With r²SCAN, we obtain for a neutral K interstitial in CsKSiH6 (space group F-43m) (72-atom cell, from the pure elements) (remark: doubtful) a defect formation energy of 0.85 eV. Calculations on neutral antisite silver on the yttrium sublattice (Ag_Y) in Y2PtAg (space group #123) (32-atom cell, chemical potentials of the pure elements) with PBEsol yield a defect formation energy of 0.81 eV. Calculations on a neutral vacant tungsten site (Va_W) (next to 3 Mo and 5 W) in W4Mo3 (space group #12) (molybdenum-rich, 28 atoms/cell) with SevenNet-l3i5 (machine-learned potential) yield a defect formation energy of 3.24 eV. Calculations on a neutral vacant silicon site (Va_Si) in BaCuSi (space group #129) (24-atom cell, chemical potentials of the pure elements) with r2SCAN+SOC yield a defect formation energy of 1.25 eV. Calculations on neutral antisite palladium on the hafnium sublattice (Pd_Hf) in Hf3PdNiAuAl3 (space group #143) (27-atom cell, chemical potentials of the pure elements) with HSE06 (remark: doubtful: it includes the strain energy of another functional's geometry) yield a defect formation energy of 0.84 eV. With r²SCAN, we obtain for a neutral vacant zinc site (Va_Zn) (site 5 of 5) in Zn8S4Se3Te (space group #25) (32-atom cell, chemical potentials of the pure elements) a defect formation energy of 3.90 eV. Calculations on neutral antisite molybdenum on the cobalt sublattice (Mo_Co) (site 3 of 4) in TaNb2MoCo12 (space group #107) (32-atom cell, chemical potentials of the pure elements) with LDA (remark: doubtful: it includes the strain energy of another functional's geometry) yield a defect formation energy of 0.91 eV. With HSE06, we obtain for neutral antisite gallium on the ruthenium sublattice (Ga_Ru) in Sr2RuGa (space group #160) (28-atom cell, chemical potentials of the pure elements) (remark: doubtful: it includes the strain energy of another functional's geometry) a defect formation energy of -0.69 eV. Calculations on a neutral B interstitial in Ag6Cu5Al (space group Amm2) (36-atom cell, from the pure elements) with BEEF-vdW (remark: doubtful: it includes the strain energy of another functional's geometry) yield a defect formation energy of 1.79 eV. With MS-PBEl, we obtain for a neutral Ta-on-Si antisite in Ta2SiGe (space group Pmm2) (32-atom cell, from the pure elements) (remark: doubtful: it includes the strain energy of another functional's geometry) a defect formation energy of 0.85 eV. With LDA, we obtain for a neutral vacant titanium site (Va_Ti) in MgHfTi2C (space group #123) (30-atom cell, chemical potentials of the pure elements) (remark: doubtful: it includes the strain energy of another functional's geometry) a defect formation energy of 3.92 eV. With HSE06, we obtain for neutral antisite copper on the platinum sublattice (Cu_Pt) in PtAu2Cu3 (space group #12) (36-atom cell, chemical potentials of the pure elements) (remark: doubtful: it includes the strain energy of another functional's geometry) a defect formation energy of 0.34 eV. Calculations on a neutral Mg-on-Ti antisite in MgTi4O8 (space group I-4m2) (26-atom cell, from the pure elements) with SevenNet-l3i5 (machine-learned potential) yield a defect formation energy of 0.26 eV. Calculations on a neutral vacant palladium site (Va_Pd) (next to 8 Au, 2 Mg and 2 Pd) in Mg2Pd5Au5 (space group #12) (36-atom cell, chemical potentials of the pure elements) with HSE06 (remark: doubtful: it includes the strain energy of another functional's geometry) yield a defect formation energy of 1.36 eV. With r2SCAN+SOC, we obtain for a neutral vacant ruthenium site (Va_Ru) (8-fold site) in TiTaRu2 (space group #65) (24-atom cell, chemical potentials of the pure elements) a defect formation energy of 1.81 eV. With SG4, we obtain for neutral antisite gallium on the antimony sublattice (Ga_Sb) in Ca4GaSb (space group #123) (24-atom cell, chemical potentials of the pure elements) (remark: doubtful: it includes the strain energy of another functional's geometry) a defect formation energy of 2.19 eV. Calculations on a neutral vacant nickel site (Va_Ni) in CaLaPt2Ni6B2 (space group #191) (36-atom cell, chemical potentials of the pure elements) with HSE06 (remark: doubtful: it includes the strain energy of another functional's geometry) yield a defect formation energy of 1.92 eV. With r²SCAN, we obtain for a neutral Sn interstitial in Y5SnTe4 (space group I4/m) (30-atom cell, from the pure elements) a defect formation energy of 3.47 eV. With PBEsol, we obtain for neutral antisite silver on the selenium sublattice (Ag_Se) in AgGaSe2 (space group #115) (32-atom cell, chemical potentials of the pure elements) a defect formation energy of 2.52 eV. Calculations on a neutral vacant tellurium site (Va_Te) (site 2 of 2) in La8PtAs3Te4 (space group #166) (32-atom cell, chemical potentials of the pure elements) with PET-OMat-S (machine-learned potential) yield a defect formation energy of 3.94 eV. Calculations on neutral copper in an interstitial position (Cu_i) in InGaAl3As5 (space group #8) (30-atom cell, chemical potentials of the pure elements) with r²SCAN yield a defect formation energy of 2.26 eV. Calculations on a neutral vacant scandium site (Va_Sc) (8-fold site) in Sc5As3 (space group #193) (scandium-rich, 48 atoms/cell) with PET-OMAD-S (machine-learned potential) yield a defect formation energy of 1.22 eV. Calculations on a neutral vacant silicon site (Va_Si) in SiSn (space group #69) (tin-rich, 32 atoms/cell) with r²SCAN yield a defect formation energy of 1.38 eV. Calculations on a neutral vacant lanthanum site (Va_La) in LaNiGe (space group #194) (24-atom cell, chemical potentials of the pure elements) with LDA yield a defect formation energy of 4.48 eV.